[optB86b-vdW on r2SCAN geometries] CoSi2 (Fm-3m), K on Co's site (remark: not checked against measurements): heat of solution of potassium (references: bulk K and bulk Co) = 6.55 eV
[r2SCAN+rVV10] amorphous GeSe2, one CO molecule, at one cell's lowest site, centred 3.2 Å from the nearest atom of the undisturbed glass, closest contact C to Se 3.22 Å, at rest (remark: a learned potential made the glass): Bader charge q_mol of the molecule = -0.08 e, molecular bond length = 1.140 Å, maximum displacement d_max of any glass atom = 0.23 Å, glass deformation energy E_def = 0.04 eV
[DD-r2SCAN] zinc-blende gallium phosphide, point defect Sb(Ga), M_tot = 0 μ_B at q = +2, M_tot = 1 μ_B at q = +1 (remark: such values missed their lab check): E_rel (q = +2, from the q = +1 geometry) = 0.28 eV, HR factor, q = +2, starting at the q = +1 geometry = 10, effective harmonic phonon energy of the q = +2 potential energy curve in the +2/+1 configuration coordinate diagram = 26 meV, E_rel (q = +1, from the q = +2 geometry) = 0.27 eV, HR factor, q = +1, starting at the q = +2 geometry = 10, effective harmonic phonon energy of the q = +1 potential energy curve in the +2/+1 configuration coordinate diagram = 25 meV
[r2SCAN] amorphous mixed oxide of indium, gallium and zinc in the atomic proportions 2:3:1, O atom (bonded to 3 Ga; 3.34 Å from the defect) at interstitial H (charge -1; as H on metal; nearest metals Ga at 1.6 Å, In at 1.9 Å, Ga at 2.9 Å, In at 3.3 Å and Ga at 3.4 Å) (remark: such values missed their lab check; a learned potential made the glass; usually not the lowest form at this charge; includes a lasting rearrangement of the glass): nuclear quadrupole coupling constant C_Q of ¹⁷O = 6.42 MHz, EFG asymmetry parameter η = 0.12
[PBE0-D3(BJ) on r2SCAN+rVV10 geometries] GeSe with an amorphous structure, reaction Ge-Ge + CH3OH → Ge-OCH3 + H-Ge of one molecule with one Ge-Ge bond, for a typical Ge–Ge bond of 2.72 Å, with 2 Se and 1 Ge neighbors on the attacked atom and 2 Se and 2 Ge on the leaving atom, whose other bonds make angles of 114°, 115° and 127° with this bond (remark: not checked against measurements; a learned potential made the glass; includes a lasting rearrangement of the glass): energy of the pre-reaction complex relative to the gas-phase molecule and the bare glass = 0.76 eV
[RPBE//rev-vdW-DF2] RuO3(OH)* dissociation to RuO4* + H* on the RuAl(110) surface exposing both Al and Ru: energy barrier for the surface reaction from the adsorbed initial state = 1.25 eV
[rev-vdW-DF2 with spin-orbit coupling] bilayer of HfSSe (S-Hf-Se from the bottom) in AbC BaC stacking, stacking notation starts at the bottom, capitals mark anions (remark: not checked against measurements): energy of the valence band top at the Gamma point measured from the vacuum level above = -5.760 eV, projected weight of the highest-energy valence band state on layer 1 from the bottom = 25 %, projected weight of the highest-energy valence band state on layer 2 from the bottom = 75 %, E_CBM(M) − E_vac (top side) = -5.256 eV, layer 1 character of the conduction-band minimum (bottom layer = 1) = 99 %, layer 2 character of the conduction-band minimum (bottom layer = 1) = 1 %
[LDA] In/La co-doped zinc-blende AlN (4.17% In and 4.17% La, as fractions of cation sites), relaxed lattice parameters and positions (zero stress), one Al44In2La2N48 SQS, no configurational averaging (remark: not checked against measurements): lattice constant a = 4.413 Å
[harmonic transition-state theory on optB88-vdW//rev-vdW-DF2] reaction Hf(NH3)CpCl3* → HfCpCl3* + NH3* on Hf/N-terminated HfN(100) (remark: the same calculation in rev-vdW-DF2 missed its lab check on barriers; the barrier may be far too high, as the path may not begin at the reactant's lowest pose): log10 kb (s⁻¹ per site, unit coverages) at 300 °C = 3.4
[CCSD(T)//ωB97X-D3(BJ)] W(OH)Cl5 + H2O → W(OH)2Cl4 + HCl (gas-phase protonolysis) (remark: the same calculation in ωB97M-V missed its lab check on activation energies; its basis overbinds saddles with such heavy atoms, so the barrier is probably too low): enthalpic barrier at 298 K from infinitely separated reactants along the singlet reaction path = 63.0 kJ mol⁻¹
[BEEF-vdW on rescaled rev-vdW-DF2 geometries] interstitial B in the subsurface region of the Si/Ti-terminated C54 TiSi2(131) surface, axis order a < b < c, 1.4 B·nm⁻², most stable subsurface site within the first 2.15 Å (remark: the same calculation in rev-vdW-DF2 missed its lab check on pure metals): E_abs = E(host + B) − E(host) − [E(BH3, gas) − 3/2 E(H2, gas)] = -0.98 eV, energy with respect to surface-adsorbed B = -0.34 eV
[r2SCAN+rVV10] Ti-doped polar orthorhombic HfO2 (Pca2₁) with Ti on 12.5% of cation sites, (111) film, +2% biaxial strain, one Hf28Ti4O64 SQS, lowest-barrier unconstrained switching path found, 32 f.u. (remark: the saddle is unconfirmed): V/N_cation at the transition state = 34.46 Å3, calculated bandgap (at the transition state) = 3.77 eV
[HSE06-D3(BJ)//r2SCAN+rVV10] otherwise H-covered InN(0001), reaction GaCl3(g) + NH2* → NH(GaCl2)* + HCl(g) (exchange with a surface group; the two bonds swap partners) at a surface In atom, H on three top atoms in four, a neighbouring In bears H, 1.30 nm² cell (remark: not checked against measurements; the surface rearranged as it relaxed): adsorption energy prior to reaction, negative for binding = -2.51 eV
[PBEsol on r2SCAN geometries] tantalum hemicarbide (P-3m1, trigonal), lithium interstitial migration (remark: not checked against measurements): migration barrier within the (001) plane = 2.62 eV, upper limit on the migration energy for diffusion in all three dimensions = 3.55 eV, solution energy at the highest saddle point, relative to bulk Li = 6.11 eV
[r2SCAN molecular dynamics] (0001) surface of β-Si3N4 bearing 6.0 NH2 and 6.0 NH per nm², with 4.0 NH2 per nm² replaced by F, one impact of a neutral 25 eV Ar atom, normal incidence, aimed 0.1 Å from the highest Si atom, on a line passing 0.54 Å from H 0.8 Å above the top and 0.95 Å from N at the top, slab at 0 K, depth measured below the host's highest atom, negative above it (remark: the total energy wasn't well conserved; one trajectory, not a mean): kinetic energy of the substrate at t = 1.2 fs = 0.00 eV, kinetic energy of the substrate at t = 7.1 fs = 0.00 eV, kinetic energy of the substrate at t = 13 fs = 0.03 eV, kinetic energy of the substrate at t = 19.1 fs = 1.12 eV, kinetic energy of the substrate at t = 26.2 fs = 5.01 eV, kinetic energy of the substrate at t = 34.8 fs = 8.63 eV
[RPBE] single H adatom on the W(211) surface (remark: not checked against measurements): adsorption energy relative to the free atom (negative = bound) = -3.205 eV